DFT results

Task: estimate the r2SCAN on HSE06 geometries result for the H–Fe complex (H(i)–Fe(i)) in Si (charge +1, spin 1, about Cs symmetry, nucleus: Si with 4 Si at 2.35 to 2.38 Å and 1 Fe at 2.83 Å, 2.83 Å from the atom with the most spin, mean of 2 alike) (remark: the isotropic part lacks core polarization).
Answer: ²⁹Si Fermi contact term -7.19 MHz and anisotropic part b of the silicon-29 hyperfine interaction (where A∥ = a + 2b) -0.86 MHz

Q: What does r2SCAN on HSE06 geometries give for the C–C complex (C(Si)–C(Si)) in beta-Si3N4 in P63/m (charge +1, spin 1/2, about Cs symmetry, nucleus: Si with 4 N at 1.72 to 1.76 Å, 3.11 Å from the atom with the most spin, mean of 2 alike) (remark: the isotropic part lacks core polarization)?
A: The ²⁹Si Fermi contact term is 3.16 MHz and the anisotropic part b of the silicon-29 hyperfine interaction (where A∥ = a + 2b) is -0.61 MHz.

Task: estimate the DD-PBE0 on HSE06 geometries result for the vacancy–C complex (V(Si)–C(Si)) in zinc blende Si0.5Ge0.5 (an ordered alloy, charge +1, spin 1/2, about Cs symmetry, nucleus: Si with 4 Ge at 2.40 to 2.42 Å, 6.33 Å from the atom with the most spin) (remark: sensitive to the k-mesh; the isotropic part lacks core polarization).
Answer: ²⁹Si Fermi contact term -4.69 MHz and anisotropic part b of the silicon-29 hyperfine interaction (where A∥ = a + 2b) -4.03 MHz

Task: estimate the r2SCAN on HSE06 geometries result for a vacancy of C next to a vacancy of Si in 4H-SiC in P63mc (4H polytype, charge -3, spin 1/2, on the hexagonal site of C and the quasi-cubic site of Si, about Cs symmetry, nucleus: Si with 3 C at 1.90 to 1.95 Å, 3.06 Å from the atom with the most spin, mean of 2 alike) (remark: the isotropic part lacks core polarization).
Answer: ²⁹Si Fermi contact term -65.3 MHz and anisotropic part b of the silicon-29 hyperfine interaction (where A∥ = a + 2b) -10.4 MHz

Q: What does HSE06 hybrid DFT give for a vacancy of N in Si2N2O in Cmc21 (charge +2, spin 1/2, about C1 symmetry, nucleus: Si with 1 O at 1.59 Å and 2 N at 1.68 to 1.69 Å, 3.09 Å from the atom with the most spin) (remark: this charge is never the stable one; the isotropic part lacks core polarization)?
A: The ²⁹Si Fermi contact term is -138 MHz and the anisotropic part b of the silicon-29 hyperfine interaction (where A∥ = a + 2b) is -19.6 MHz.

Q: What does HSE06 hybrid DFT give for Au on the Si site in α-quartz SiO2 in P3221 (charge 0, spin 1/2, about C1 symmetry, nucleus: Si with 4 O at 1.60 to 1.65 Å, 4.81 Å from the atom with the most spin) (remark: the isotropic part lacks core polarization)?
A: The ²⁹Si Fermi contact term is 14.7 MHz and the anisotropic part b of the silicon-29 hyperfine interaction (where A∥ = a + 2b) is -0.38 MHz.